Computed values

Q: What does r²SCAN+rVV10 give for the etch step (*Si)2(*SiF)Si• + CH3F(g) → (*Si)2(*SiF)SiF + CH3(g) (the dangling bond taking F from CH3F) on Si(100)-(2×1), with one F on each dimer atom (1.18 nm² cell) (remark: not checked against measurements)?
A: The reactant adsorption energy before reaction (negative means binding) is -0.46 eV, the reaction energy ΔE = E(separated products) − E(separated reactants) is -0.95 eV, the reaction energy before product desorption, relative to the separated reactants is -1.11 eV and the product desorption energy is 0.17 eV.

Q: What does HSE06-D3(BJ)//r²SCAN+rVV10 with a CCSD(T) cluster correction give for the etch step (*O)2Si(OH)2 + HCOOH(g) → (*O)Si(OCHO)(OH)2 + *OH (HCOOH breaking the Si-O back bond) on α-quartz SiO₂(0001) surface with 9.7 geminal OH groups per nm² (1.44 nm² cell) (remark: not checked against measurements)?
A: The E_ads of the reactant (negative if bound) is -0.58 eV and the E(product) − E(separated reactants) is 1.21 eV.